At the r2SCAN+rVV10 level, a freestanding (100)-oriented tetragonal Hf₀.₅Zr₀.₅O₂ (P42/nmc) thin film with a thickness of 8 cation layers (indexed on a 3.6 × 3.6 × 5.2 Å cell, Hf and Zr in alternate planes, at -3% biaxial strain, bare) (remark: not checked against measurements; the film left that phase as it relaxed, and what it became depends on the search) shows a mean bond length in cation plane 1 from each surface, averaged over both sides of 2.087 Å, a mean bond length in cation plane 2 from each surface, averaged over both sides of 2.125 Å, a mean bond length in cation plane 3 from each surface, averaged over both sides of 2.131 Å and a mean bond length in cation plane 4 from each surface, averaged over both sides of 2.127 Å.